We ran HSE12s on a neutral H interstitial defect in AlCu$_5$P (P4/mmm, No. 123) (28 atoms/cell) and found that its DOS near E$_F$ (about ±0.4 eV) is 0.207 states/eV per atom.
When a Sb-on-Si substitution in CuAg$_2$SiS$_4$ (I$\bar{4}$, No. 82) (1 out of 4) is calculated with DFT-PBEsol, the substitutional energy is 1.63 eV.
We ran DFT (LDA) on the (001) surface of MgAgF4 (P21/c) (5.4 Å film) and found that its surface formation energy is 0.76 J m-2.
When the (010) surface plane of FeNbGe (Pnma, No. 62) (slab thickness = 7.6 Å) is calculated with DFT (r2SCAN), the workfunction is 4.45 eV.